Simulation summary

When NiSi (MnP-type), (110) twin boundary, Cu on Si site (substitutional at a Si site 1.9 Å from the GB plane, one solute per 0.68 nm²) is calculated with r2SCAN (remark: not checked against measurements), the E_seg relative to a substitutional site in bulk NiSi (negative if bound) is -0.20 eV.

We ran transition-state theory on optB88-vdW//r²SCAN+rVV10 on tetrakis(dimethylamido)hafnium adsorbed on a full inhibitor layer of ethanol (bound by EtOH → C2H5O* + ½ H2; 6.7 per nm²), less one molecule per cell, on bare W(110) (1.48 nm² cell, gas at 10 Pa) (remark: not checked against measurements; its electronic state is in doubt; the reference layer relaxed to a lower form; with estimated vibrations) and found that its log10 θ_eq of the intact molecule at 250 °C, neglecting reactions is -8.0.

We ran rev-vdW-DF2 on C5H5 adsorbed on Rh(111) (cell cross-section 1.57 nm^2) (remark: not checked against measurements; a forced packing, past saturation) and found that its average formation energy per adsorbate with respect to CH4 and H2 gases, 3.8 adsorbates/nm² is 4.76 eV.

When substitutional Re on the Al site in tetragonal CuAl2 (copper dialuminide) (space group I4/mcm) is calculated with PBEsol + defect scattering theory (remark: not checked against measurements), the direction-averaged residual resistivity per atomic percent in the dilute limit is 18.7 μΩ cm per at.%.

When the second intermediate in the aqueous oxidation of the Si-P bond of SiH2(OH)-PH2 (a cluster model of phosphorus-doped silicon) by H2O2 (3 further explicit waters, etchant at 1 mol/L, multistep oxidation; at this point: adduct) is calculated with ωB97M-V/SMD//B3LYP-D4, the WBI(Si–P_leaving) is 0.93, the charge of the central Si in Knizia's intrinsic atomic orbital scheme is 0.98 e and the IAO charge on the leaving P is -0.19 e.

We ran ωB97M-V/SMD//B3LYP-D4 on the intermediate in the aqueous cleavage of the Si-O bond of Si(OSiH3)2(CH3)-OSiH3 (a cluster model of a low-k organosilicate) by HF (3 further explicit waters, etchant at 1 mol/L, associative path; at this point: adduct) and found that its WBI(Si–O_leaving) is 0.47, its charge of the central Si in Knizia's intrinsic atomic orbital scheme is 1.80 e, its IAO charge on the leaving O is -0.97 e and its Wiberg index of the Si–F bond just formed is 0.45.

We ran r²SCAN+rVV10 on lone Mo adatom on a suspended 1H-MoS2 sheet, one layer thick, where the three S columns around one ring are vacant (at its final position after adsorption) and found that its Q_B(Mo) is 0.29 e, its Hirshfeld moment on Mo is 0.00 μB, its total magnetisation is 0 μB, its minimum Mo-Mo distance is 2.44 Å and its d_min(Mo–S) is 2.58 Å.

When SrRh2As2 (space group I4/mmm) (r2SCAN structure) is calculated with r²SCAN + Boltzmann transport with a constant mean free path (remark: not checked against measurements), the transverse orbital magnetoresistance Δρ/ρ at Bλ = 100 T nm (averaged over three axes) is 0.89 %, the transverse orbital magnetoresistance Δρ/ρ at Bλ = 1000 T nm (averaged over three axes) is 33 %, the longitudinal orbital magnetoresistance Δρ/ρ at Bℓ = 100 T nm, averaged over three axes is 0.30 % and the longitudinal orbital magnetoresistance Δρ/ρ at Bℓ = 1000 T nm, averaged over three axes is 9.9 %.

We ran HSE06 on r²SCAN geometries on the 24 Zn atoms in a-InGaZnO4 (low density, 4.75 g/cc) (sample 6, generated by quenching, no defect introduced) (remark: such values missed their lab check; a learned potential made the glass) and found that its average magnitude of the ⁶⁷Zn quadrupole coupling constant C_Q over all Zn atoms is 28.4 MHz, its ⟨abs(C_Q)⟩ of ⁶⁷Zn over the 4 sites with 3 Zn–O bonds each is 50.8 MHz and its ⟨abs(C_Q)⟩ of ⁶⁷Zn over the 18 sites with 4 Zn–O bonds each is 24.3 MHz.

When an O atom (neighbours Ga at 1.84 Å (which has 3 O), Ga at 1.89 Å (4 O), Zn at 2.01 Å (4 O); 1.87 Å from the defect) at an O vacancy holding one H (charge -1; as H on metal; the missing O was bonded to 3 Ga; nearest metals Ga at 1.4 Å, In at 2.1 Å, Zn at 2.4 Å, Ga at 3.3 Å and Ga at 3.4 Å) in amorphous mixed oxide of indium, gallium and zinc in the atomic proportions 1:3:2 is calculated with LAK on r²SCAN geometries (remark: such values missed their lab check; a learned potential made the glass; metals trap two of the electrons, and in HSE06 such forms are almost never as stable as charge +1; the sign means little, as η is near 1), the ¹⁷O quadrupole coupling constant (C_Q) is 3.95 MHz and the electric field gradient asymmetry parameter is 0.95.

We ran HSE06 on near-interface V_O, SiO2 on Si-strained Si0.5Ge0.5(001) (3.0 Å deep in the a-SiO2 layer measured from interface 2, bonded to 2 Si) (remark: one site in one model; shallow levels aren't counted) and found that its stable charge state q for E_F anywhere in the Si0.5Ge0.5 band gap is 0.00 e.

When O vacancy with 2 added H atoms near the amorphous Al2O3/amorphous InGaZn4O7 interface (a-Al2O3 side of interface 1, d = 0.1 Å) is calculated with HSE06 (remark: one site in one model; a nearby site is lower; a lower state of another sort isn't counted; a lower structure may be missing; not checked against measurements), the binding energy of 2 H atoms relative to separate interstitials 4.5 Å into amorphous Al2O3 (positive if bound), Fermi level at the amorphous InGaZn4O7 conduction-band edge is -0.34 eV.

When the reaction C4H12NOSi* + H2 → C4H13NOSi + H* at a full inhibitor layer of bis(dimethylamino)dimethylsilane (bound by SiMe2(NMe2)2 + H* → SiC4H12N* + C2H7N; 2.3 per nm²) on hydroxylated monoclinic ZrO2(-111), with 4.5 bridging OH per nm² (1.33 nm² cell, gas at 10 Pa) is calculated with transition-state theory on rev-vdW-DF2//r²SCAN+rVV10 (remark: r2SCAN+rVV10 missed its lab check on layers' densities and losses; a higher saddle may lie on the way; with estimated vibrations), the Arrhenius E_a of the reaction from the adsorbed state at 250 °C is 1.63 eV, the log10 of the surface reaction rate constant relative to the adsorbed state, k in s⁻¹, T = 250 °C is -4.2, the decadic logarithm of the reverse reaction rate constant, k in s⁻¹, at 250 °C is 13.0 and the log10 γ (γ = reaction probability per collision) at 250 °C is -20.1.

When the splitting of an adsorbed NCCN molecule into 2 CN adspecies on Ru(10-15) is calculated with rev-vdW-DF2, the d_TS(C–C) of the breaking bond is 1.78 Å, the absolute value of the transition-state imaginary frequency, frozen slab is 495 cm^-1, the net Bader charge on the adsorbate in the activated complex is -1.66 e and the change in forward activation energy on including zero-point energy is -0.07 eV.

We ran rev-vdW-DF2//r²SCAN+rVV10 on MoO2Cl2 adsorbed on fluorinated bixbyite Y2O3(111), with 3.1 bridging F per nm² (coverage 0.52 per nm², reacted: split into MoO2Cl (on O and Y) and Cl (on Y), 1 Mo-Cl bond opened) (remark: not checked against measurements; other products may be lower) and found that its reactive adsorption energy relative to the gas-phase molecule (negative = exothermic) is -2.54 eV.

When LaPdPb (space group P-62m) (r2SCAN structure) is calculated with LAK, the ⟨v_F⟩ is 3.98 ×10⁵ m/s.

When an O atom (bonded to 2 In, 1 Ga and 1 Zn; to 1 In, 1 Ga and 1 Zn without the defect; 3.49 Å from the defect) at interstitial H (charge +1; as a hydroxyl; nearest metals Ga at 2.4 Å, Ga at 2.7 Å, In at 2.8 Å, Ga at 3.1 Å and Ga at 3.4 Å) in amorphous mixed oxide of indium, gallium and zinc in the atomic proportions 3:2:1 is calculated with HSE06 on r²SCAN geometries (remark: such values missed their lab check; a learned potential made the glass), the ¹⁷O quadrupole coupling constant (C_Q) is -3.37 MHz.

We ran r2SCAN on Rh in an interstitial position in β-trisilicon tetranitride (net spin moment: 1 μB for charge +2, 2 μB for charge +1) (remark: such energies were too low in their lab check) and found that its vertical emission energy for radiative electron capture at charge state +2 is 4.06 eV and its vertical photoionisation energy for hole release from charge state +2 is 0.93 eV.

We ran optB88-vdW//rev-vdW-DF2 on the reaction CH2NCH* → CH2N* + CH* on Si-terminated TaSi2(10-12) (remark: the same calculation in rev-vdW-DF2 missed its lab check; the surface itself rearranges; the barrier may be far too high, as the path may not begin at the reactant's lowest pose) and found that its activation barrier relative to the adsorbed reactant is 1.01 eV.

We ran r2SCAN on an O atom (bonded to 2 In and 1 Ga; to 3 In and 1 Ga without the defect; 2.69 Å from the defect) at an O vacancy (charge +2; the missing O was bonded to 2 In and 2 Ga; nearest metals In at 2.2 Å, In at 2.5 Å, Ga at 2.5 Å, Ga at 2.6 Å and In at 3.0 Å) in amorphous mixed oxide of indium, gallium and zinc in the atomic proportions 2:1:1 (remark: such values missed their lab check; a learned potential made the glass; includes a lasting rearrangement of the glass) and found that its ¹⁷O quadrupole coupling constant (C_Q) is 3.41 MHz and its electric field gradient asymmetry parameter is 0.55.

When the reaction 2 Ni(CH2CHCH2)2(g) + 6 Al(CH3)2Cl(g) → Ni2Al3(s) + 3 Al(CH3)Cl2(g) + 21/2 C2H2(g) + 13 H2(g) is calculated with r²SCAN+rVV10//rev-vdW-DF2 (remark: this method missed its lab check, putting depositions too far uphill), the electronic energy of reaction is 26.28 eV, the reaction free energy at 200 °C with each gas at 1 bar is 12.48 eV, the reaction free energy at 300 °C with each gas at 1 bar is 10.22 eV and the reaction free energy at 400 °C with each gas at 1 bar is 7.91 eV.

We ran DD-r²SCAN on C in an interstitial position in AlN (aluminium nitride) (net magnetization 2 μB (q = 0), 1 μB (q = -1), metastable geometry for q = 0) (remark: the spin is unsure; such barriers missed their lab check, and real ones can be far lower) and found that its ΔE_b for electron capture, q = 0 (classical, from potential energy curves along the configuration coordinate) is 0.37 eV, its ΔE_b for e⁻ capture (Marcus), initial charge state 0 is 0.35 eV and its Marcus barrier for valence-band hole capture by the -1 charge state is 1.87 eV.

We ran transition-state theory on rev-vdW-DF2//r²SCAN+rVV10 on the reaction O-H* + MoO2Cl2 → O-MoO2Cl* + HCl on OH/H-terminated Si(100)-(2×1) (one of each per dimer, all OH on the same side of the dimer row) (cell footprint 1.18 nm², gas pressure set to 10 Pa) (remark: this method missed its lab check on sticking probabilities) and found that its log10 of the site-normalized net reaction rate in s⁻¹ at 150 °C, with competing channels neglected is 0.9, its log10 of the site-normalized net reaction rate in s⁻¹ at 250 °C, with competing channels neglected is 0.5, its log10 of the site-normalized net reaction rate in s⁻¹ at 350 °C, with competing channels neglected is 0.3 and its log10 of the site-normalized net reaction rate in s⁻¹ at 450 °C, with competing channels neglected is 0.1.

We ran RPBE on fluorine at the coincidence-lattice interface between Rh(111) and the N-terminated (000-1) face of wurtzite-structure AlN (Γ = 1/0.75 atoms/nm², 4:3 interface supercell, twisted by 30°, AlN lattice strained -0.1% and -0.1%) (remark: the same calculation in r2SCAN missed its lab check; an idealized interface, with no sites tried inside the AlN; a lower, rearranged form isn't counted; a lower, rearranged form on a fracture surface isn't counted; includes a transfer of charge that parted faces wouldn't have) and found that its change in ideal work of separation per segregant atom, Rice-Wang thermodynamic model, segregant on the AlN fracture surface (negative if embrittling) is -1.96 eV.

When a Ga atom (bonded to 5 O; to 4 O without the defect; 3.21 Å from the defect) at interstitial H (charge -1; as H on metal; nearest metals Ga at 1.5 Å, In at 1.9 Å, In at 3.1 Å, Ga at 3.2 Å and Ga at 3.2 Å) in amorphous indium gallium oxide with an atomic In:Ga ratio of 1:1 is calculated with r2SCAN (remark: not checked against measurements; a learned potential made the glass; usually not the lowest form at this charge; without the cell's charged background, about 0.2 eV higher per unit of positive charge; with the core hole its sign may differ), the initial-state chemical shift of the Ga 1s binding energy from its mean in the defect-free film is -0.07 eV and the Ga 1s binding energy shift in the initial-state approximation, relative to the same atom without the defect is -0.14 eV.

When a Zn atom (bonded to 4 O; 3.17 Å from the defect) at an O vacancy (charge +2; the missing O was bonded to 2 In and 2 Zn; nearest metals Zn at 1.8 Å, In at 2.3 Å, Zn at 2.9 Å, In at 2.9 Å and Zn at 3.2 Å) in amorphous mixed oxide of indium, gallium and zinc in the atomic proportions 2:1:2 is calculated with r2SCAN (remark: not checked against measurements; a learned potential made the glass; without the cell's charged background, about 0.2 eV higher per unit of positive charge; with the core hole its sign may differ), the initial-state chemical shift of the Zn 1s binding energy from its mean in the defect-free film is 0.14 eV and the Zn 1s binding energy shift in the initial-state approximation, relative to the same atom without the defect is 0.00 eV.

When La-doped ferroelectric HfO2 (Pca21, 6.25% cation substitution, 1.56% of O sites vacant for charge compensation) with dopants filling adjacent (001) cation planes one after another (unclamped Hf30La2O63 supercell, homogeneous polarization inversion that interconverts the polar and nonpolar layers) is calculated with r2SCAN (remark: the same calculation in r2SCAN+rVV10 missed its lab check; real films switch at far lower fields), the forward-switching intrinsic E_c, from the steepest gradient of the energy–polarization path is 12.6 MV/cm and the intrinsic coercive field for backward switching, from the steepest slope of the energy path is 11.0 MV/cm.

We ran r2SCAN on an O atom (bonded to 1 In and 3 Zn; 3.51 Å from the defect) at an O vacancy holding one H (charge -1; as H on metal; the missing O was bonded to 4 Zn; nearest metals Zn at 1.8 Å, Zn at 1.9 Å, Zn at 2.4 Å, Zn at 2.6 Å and Zn at 3.2 Å) in amorphous In-Zn oxide (In:Zn = 1:5) (remark: such values missed their lab check; a learned potential made the glass; it may ionize in a larger cell; metals trap two of the electrons, and in HSE06 such forms are almost never as stable as charge +1) and found that its ¹⁷O quadrupole coupling constant (C_Q) is 3.06 MHz and its electric field gradient asymmetry parameter is 0.84.

When polar Pca2₁ Hf0.75Zr0.25O2 containing Sr on 3.12% of cation sites together with compensating O-site vacancies on 1.56% of O sites (σ = 0, single SQS configuration, Hf23Zr8SrO63) is calculated with r²SCAN+rVV10, the Bader charge of Sr (average) is 1.59 e, the Bader charge of Hf (average) is 2.73 e, the Bader charge of Zr (average) is 2.68 e and the Bader charge of O (average) is -1.36 e.

When an O atom (bonded to 3 In and 1 Zn; 3.39 Å from the defect) at an O vacancy holding one H (charge -1; as H on metal; the missing O was bonded to 3 In and 1 Zn; nearest metals In at 1.7 Å, In at 2.1 Å, In at 2.5 Å, In at 2.7 Å and Zn at 3.7 Å) in amorphous mixed oxide of indium, gallium and zinc in the atomic proportions 3:1:2 is calculated with r2SCAN (remark: not checked against measurements; a learned potential made the glass; it may ionize in a larger cell; metals trap two of the electrons, and in HSE06 such forms are almost never as stable as charge +1; without the cell's charged background, about 0.2 eV higher per unit of positive charge; with the core hole its sign may differ), the initial-state chemical shift of the O 1s binding energy from its mean in the defect-free film is -0.49 eV and the O 1s binding energy shift in the initial-state approximation, relative to the same atom without the defect is 0.15 eV.

When a surface Ir atom (bonded to 9 Ir, and to O of the adsorbate; 1.2 Å below the adsorbate-free surface's top heavy atom) beside reacted HCHO (split into CHO (on Ir and O) and H (on Ir)) on (2×2)-O_fcc/Ir(111) at θ_O = 0.25 (0.98 nm⁻² coverage) is calculated with r²SCAN+rVV10 (remark: other products may be lower), the shortest Ir-Ir bond distance is 2.68 Å, the d_max(Ir–Ir) is 2.75 Å and the distance from surface Ir to the bonded O atom of the adsorbate is 2.08 Å.

We ran harmonic transition-state theory on r²SCAN+rVV10//rev-vdW-DF2 on the reaction SiCl3N(CH3)2* → N(CH3)2* + SiCl3* on Si-terminated TiSi(210) (axes b < c < a) (remark: the same calculation in rev-vdW-DF2 missed its lab check on barriers; only an estimate, as no saddle converged) and found that its log10 of the forward rate constant in s⁻¹ at 200 °C is 1.0, its log10 of the forward rate constant in s⁻¹ at 300 °C is 2.9, its log10 of the forward rate constant in s⁻¹ at 400 °C is 4.2, its log10 k_b (s⁻¹ per site, unit coverages) at 300 °C is -3.6 and its reactive sticking coefficient at 300 °C (log10) is -7.0.